Q: What does rev-vdW-DF2//r2SCAN+rVV10 give for the reaction Ru(tmm)(CO)3 → Ru(tmm)(CO)2* + CO (Ru(tmm)(CO)3 = tricarbonyl(trimethylenemethane)ruthenium) at a full inhibitor layer of (dimethylamino)trimethylsilane (bound by SiMe3(NMe2) + H* → SiC3H9* + C2H7N; 2.3 per nm²), less one molecule per cell, on hydroxylated rutile SnO2(110), with 4.7 terminal OH and 4.7 bridging OH per nm² (lateral cell area: 1.29 nm²) (remark: not checked against measurements; sensitive to the slab's thickness)?
A: The E(adsorbed products) − E(separated reactants) is 0.93 eV and the ΔE_r for non-interacting reactants going to non-interacting products is 1.02 eV.

Q: What does optB88-vdW//r2SCAN+rVV10 give for the reaction Hf(NMe2)4 → Hf(NMe2)3* + NMe2* (Hf(NMe2)4 = tetrakis(dimethylamido)hafnium) at a full inhibitor layer of isopropanol (bound by iPrOH → C3H7O* + ½ H2; 3.4 per nm²) on bare Cu(111) (1.48 nm² cell) (remark: not checked against measurements; the inhibitors move aside, over an unknown barrier)?
A: The E(adsorbed products) − E(separated reactants) is 1.26 eV.

Q: What does r2SCAN+rVV10 give for the reaction RuO4 → RuO3* + O* at a full inhibitor layer of (dimethylamino)dimethyl(octyl)silane (bound by SiMe2(nOct)(NMe2) → SiC12H28N* + ½ H2; 1.1 per nm²) on bare TiN(100) (1.78 nm² cell) (remark: not checked against measurements; other bonds change too)?
A: The E(adsorbed products) − E(separated reactants) is -9.02 eV.

Task: estimate the rev-vdW-DF2//r2SCAN+rVV10 result for the reaction O-H* + Ru(EtCp)2 → O-Ru(EtCp)* + EtCpH (Ru(EtCp)2 = bis(ethylcyclopentadienyl)ruthenium) at a full inhibitor layer of aniline (bound by aniline + OH* → C6H6N* + H2O; 2.7 per nm²), less one molecule per cell, on amorphous MoO3, OH coverage 4.1 nm⁻² (native MoOx model) (lateral cell area: 1.46 nm²) (remark: not checked against measurements; one patch of a glass that a learned potential made).
Answer: ΔE_r for non-interacting reactants going to non-interacting products 1.23 eV